r²SCAN gives Si substituting for Ir in Nb3Ir [Pm-3n] (25% Si) a lattice parameter a of 5.132 Å, a mean dopant–neighbour distance over the 12 closest atoms of 2.843 Å and a change in average atomic volume of -0.849 %. r²SCAN predicts that a neutral As vacancy defect (next to 4 In) in tetragonal In4Ga2P3As3 [P-4m2, tetragonal] (24 atoms per supercell) has a calculated HOMO-LUMO gap of 0.000 eV. HSE gives KTlSe2 [I4/mcm] a mean atomic volume of 30.0 Å³/atom. r²SCAN predicts that a Ti-on-Nb substitution (site 3 of 3) in monoclinic TaNb5Mo6 [C2/m, monoclinic] (1 in every 10 substituted) has a DOS near EF (about ±0.4 eV) of 0.779 states/eV per atom. vdW-DF3-opt2 gives hexagonal BaRuO3 (barium ruthenate) [P63mc, hexagonal] a DOS near EF (about ±0.4 eV) of 0.597 states/eV per atom. PET-OMat-S (machine-learned potential) gives a Hf-on-Sn substitution in chalcopyrite zinc tin phosphide (1 in every 8 substituted) an energy of substitution of -0.82 eV. BEEF-vdW predicts that neutral antisite Pt on the Cu sublattice (site 1 of 2) in tetragonal PtCu6Zn [P4/mmm, tetragonal] (32 atoms per supercell) has a DOS near EF (about ±0.4 eV) of 0.293 states/eV per atom. PET-OMAD-S (machine-learned potential) predicts that the (010) surface plane of orthorhombic PbSnS2 [Pmmn, orthorhombic] (thickness t = 5.8 Å) has a surface formation energy of 0.13 J m-2.